Computed values

r2SCAN predicts that the 48 Ga atoms in amorphous In-Ga oxide (In:Ga = 1:2) (defect-free, quenched sample 6) (remark: not checked against measurements; a learned potential made the glass) has a mean Ga 1s core-level binding-energy shift in the initial-state approximation for the 33 sites bonded to 4 O, with respect to the mean of all Ga sites of 0.04 eV and a mean Ga 1s core-level binding-energy shift in the initial-state approximation for the 14 sites bonded to 5 O, with respect to the mean of all Ga sites of -0.07 eV.